Computed values

formula & space group & system & method & energy in RPBE above the mixture of its competing phases [meV per atom] \\
\hline
CaCu5-type Ir$_{5}$Th & - & compare: mixture & RPBE against the same mixture & 25 \\
TaTi$_{4}$HgF$_{4}$ & R3m, No. 160 & compare: mixture & RPBE against the same mixture & 35 \\
PdP$_{3}$ & Im$\bar{3}$, No. 204 & compare: mixture & RPBE against the same mixture & 73 \\
Al$_{3}$Ni$_{2}$Sc & P6/mmm, No. 191 & compare: mixture & RPBE against the same mixture & 29 \\